Crystal & Space group & System & Functional & Surface energy [J/m²] \\
\hline
MgYScAl & F4̄3m, No. 216 & (110) surface, 10.0 Å film & r²SCAN & 1.2 \\
V₂AlN & R3̄m, No. 166 & (112̄0) surface, 5.7 Å film & r²SCAN & 2.3 \\
LaPtAlSi2 & I4mm & (100) surface, 10.9 Å film & GGA-PBEsol & 1.2 \\
FePt₄ & I4/m, No. 87 & (110) surface, 4.3 Å film & SevenNet-l3i5 (machine-learned potential) & 1.8 \\